Within ωB97X-D3(BJ), the gas-phase protolysis ZrHF3 + H2 → ZrH2F2 + HF is found to have a length of the first reactant's zirconium–fluorine bond undergoing reaction of 1.90 angstrom, a Mayer bond order of the reacting Zr-F bond in the first reactant of 0.94, a Zr partial charge in the first reactant (Hirshfeld scheme) of 0.95 e, a hydrogen-hydrogen internuclear separation in the reacting bond of the second reactant of 0.76 angstrom and a Mayer bond order (MBO) of the second reactant's reacting H–H bond of 1.00.